Calculated properties

compound, symmetry, case, experimental value, functional, remark, result
hexagonal Pd2CuIn, P-6m2, in the unit cell of Ag2CuIn, -, PBEsol, doubtful, density of states within about 0.2 eV of the Fermi level 0.501 states/eV per atom
InCu2Sn, P-6m2, on the lattice of AgCu2Sn, -, r2SCAN, -, density of states within about 0.2 eV of the Fermi level 0.334 states/eV per atom; mean Fermi velocity 11.18 10⁵ m/s
rock-salt TiC, Fm-3m, -, "shear modulus 193 GPa (298 K), Young's modulus 450 GPa (refractory fibre), C11 500 GPa (NaCl structure), C12 113 GPa (NaCl structure), C44 175 GPa (cubic, single crystal, 298 K)", r2SCAN, -, density of states within about 0.2 eV of the Fermi level 0.128 states/eV per atom; shear modulus (Hill average) 193.8 GPa; Young's modulus (Hill average) 466.8 GPa; elastic constant C11 531.8 GPa; elastic constant C12 128.2 GPa; elastic constant C44 188.7 GPa
beta-brass (CuZn), Pm-3m, (111)-plane biaxial strain: +2%, -, PBEsol, -, "density of states within about 0.2 eV of the Fermi level 0.248 states/eV per atom; mean Fermi velocity 12.89 10⁵ m/s; Drude plasma energy (mean over directions) 9.681 eV; Drude plasma energy (in the basal plane) 9.659 eV; Drude plasma energy (along c) 9.724 eV; resistivity times mean free path, ρλ (mean over directions) 7.111 10⁻¹⁶ Ω m²"
NaPb3, Pm-3m, -, -, PBE+D3(BJ), -, density of states within about 0.2 eV of the Fermi level 0.501 states/eV per atom
cubic LaIn3, Pm-3m, -, -, LDA, -, density of states within about 0.2 eV of the Fermi level 0.501 states/eV per atom
AlB2-type TiB2, P6/mmm, +2.4% uniaxial strain along [1-100], -, revPBE, -, density of states within about 0.2 eV of the Fermi level 0.123 states/eV per atom
tetragonal TiAl2, I4/mmm, -, -, r2SCAN+SOC, -, density of states within about 0.2 eV of the Fermi level 0.472 states/eV per atom; mean Fermi velocity 4.831 10⁵ m/s
trigonal PdAuGaSb, P3m1, in the unit cell of PdAuSnSb, -, WC, -, density of states within about 0.2 eV of the Fermi level 0.478 states/eV per atom; mean Fermi velocity 6.790 10⁵ m/s
tetragonal In2NSb, P-4m2, -, -, PBEsol, -, density of states within about 0.2 eV of the Fermi level 0.425 states/eV per atom; mean Fermi velocity 5.468 10⁵ m/s
Li2CuPb, F-43m, -, -, r2SCAN, -, density of states within about 0.2 eV of the Fermi level 0.256 states/eV per atom; mean Fermi velocity 10.29 10⁵ m/s; shear modulus (Hill average) 29.22 GPa; Young's modulus (Hill average) 73.40 GPa; elastic constant C11 68.18 GPa; elastic constant C12 41.14 GPa
trigonal RuNbN2, P-3m1, -, -, LDA, -, density of states within about 0.2 eV of the Fermi level 0.589 states/eV per atom